Q: What does rev-vdW-DF2 give for (CH3)3CNH2 on I-precovered Mo(110) (5.3 I/nm²) (periodic surface cell of 1.12 square nanometres)?
A: The shortest N-Mo distance (adsorbate N, surface Mo) is 2.42 angstrom, the d_max(C-C) within the adsorbate is 1.54 angstrom and the C–N bond distance in the adsorbate is 1.52 angstrom.